DFT results

Hf4ZrC2N3 in C2/m, (110) slab, thickness t = 9.1 Å | DFT-HSE06 | computed bandgap energy 0.0 eV
corundum-type indium oxide, iridium dopant on an indium site (Ir_In), 1 of 12 replaced | DFT-r2SCAN | unit-cell edge length a 5.495 angstrom | c-axis lattice parameter 14.46 angstrom | mean distance between the dopant and its 6 nearest neighbours 2.087 angstrom | relative change in mean atomic volume -1.136 %
TiNb2V in F-43m | SevenNet-0 (machine-learned potential) (remark: without LO-TO splitting) | maximum zone-center phonon frequency (no LO-TO splitting) 135 1/cm
Ni2PdSi4 in Cm | DFT-r2SCAN | mean Pd–neighbor distance (8 nearest neighbors) 2.514 angstrom | mean Ni–neighbor distance (8 nearest neighbors) 2.399 angstrom
ZnTeMoO6 in P21212 | sX-LDA | computed E_g (direct) 4.164 eV
MgCd4S2Te3 in R3m, (11-20) slab, thickness t = 8.8 Å | DFT-PBEsol | ionization potential (IP) 5.6 eV
Nb3Ag2 in I4/mmm, (110) slab, thickness t = 7.1 Å | WC | electron work function 4.3 eV
orthorhombic palladium monosilicide, (110) slab, thickness t = 7.3 Å | DFT-PBEsol | surface energy σ 1.6 J/m²
Ti6Ir7Al16 in Fm-3m | TM (remark: doubtful: it includes the strain energy of another functional's geometry) | E_f -0.7 eV atom⁻¹
Mg3ZnSn2O8 in Imm2, neutral magnesium self-interstitial (Mg_i), periodic cell with 28 atoms | DFT-HSE06 | largest atomic shift in the host crystal 2.679 angstrom
PdTeI in P42/mmc, (001) surface, 11.2 Å film | HSE12 | conduction band minimum below the vacuum level 5.5 eV
CuInBrI3 in P1 | DD-RSH-CAM | computed width of the largest electronic gap close to E_F 4.213 eV | computed highest occupied to lowest unoccupied eigenvalue gap 4.213 eV